r²SCAN gives a substitutional Se impurity at the At site (Se_At) in Fr₂ThAt₆ (Fm-3m) (1 out of 24) a ΔE_sub of 1.93 eV.
r²SCAN+SOC gives a substitutional Sb impurity at the Ta site (Sb_Ta) in TaMoN (P4/nmm) (1 out of 8) a ΔE_sub of 5.18 eV.
LAK gives substitutional Sb (Sb_Bi) in rhombohedral bismuth (R-3m) (1 out of 32) (remark: doubtful: it includes the strain energy of another functional's geometry) a ΔE_sub of 0.06 eV.
SevenNet-l3i5 (machine-learned potential) gives a substitutional Hg impurity at the Tl site (Hg_Tl) (6-fold site) in Nb₂Tl₅S₄Cl₉ (Immm) (1 out of 10) (remark: doubtful: it relaxed to a cell whose proportions differ from the given one's by over 8%) a ΔE_sub of 1.26 eV.
HSE gives a substitutional Au impurity at the Pd site (Au_Pd) in PdNi₃GeSi₃ (R3) (1 out of 4) (remark: doubtful: it includes the strain energy of another functional's geometry) a ΔE_sub of 2.40 eV.
GGA-PBEsol gives a substitutional Co impurity at the Au site (Co_Au) in CaYAuSeTe₂ (Cmcm) (1 out of 6) a ΔE_sub of 0.66 eV.
rev-vdW-DF2 predicts that a substitutional In impurity at the Zn site (In_Zn) (site 2 of 2) in Zn₂SnGeO₆ (R3) (1 out of 8) (remark: doubtful: it includes the strain energy of another functional's geometry) has a ΔE_sub of 0.76 eV.
MACE-MPA-0 (machine-learned potential) predicts that a substitutional Mg impurity at the In site (Mg_In) (next to 3 As and 1 P) in CuPt-ordered In₂PAs (1 out of 14) has a ΔE_sub of -0.54 eV.
r²SCAN+D3(BJ) predicts that a substitutional N impurity at the O site (N_O) (next to 2 Ti and 1 V) in WTi₂VO₈ (Cmmm) (1 out of 16) (remark: not the ground state) has a ΔE_sub of 3.28 eV.
r²SCAN+SOC predicts that a substitutional Mg impurity at the Bi site (Mg_Bi) in Pd₆ZnBi (P4/mmm) (1 out of 4) (remark: doubtful: it includes the strain energy of another functional's geometry) has a ΔE_sub of -0.86 eV.
PET-OMat-S (machine-learned potential) gives a substitutional Au impurity at the In site (Au_In) (4-fold site) in Ba₂Mg₄In₃Ga (C222) (1 out of 9) a ΔE_sub of -0.78 eV.
GGA-PBEsol gives Ga substituting for Sn (site 3 of 3) in SrSn5Te6 (C2/m) (1 in 15) (remark: doubtful) a ΔE_sub of 0.43 eV.
MACE-MPA-0 (machine-learned potential) gives a substitutional I impurity at the S site (I_S) in orthorhombic silicon disulfide (1 out of 24) (remark: doubtful: it includes the strain energy of another functional's geometry) a ΔE_sub of 1.62 eV.
r²SCAN+rVV10 gives a substitutional P impurity at the Se site (P_Se) in Cu₃NbSeTe₃ (R3m) (1 out of 4) (remark: doubtful: it includes the strain energy of another functional's geometry) a ΔE_sub of 1.43 eV.
PET-MAD-S 1.6 (machine-learned potential) gives a substitutional Ta impurity at the W site (Ta_W) (site 5 of 5) in W₅MoN₆ (P3m1) (1 out of 20) a ΔE_sub of -1.40 eV.
r²SCAN gives a substitutional Al impurity at the Mn site (Al_Mn) in PbMn₂O₆ (P-31m) (1 out of 6) (remark: not the ground state) a ΔE_sub of -1.43 eV.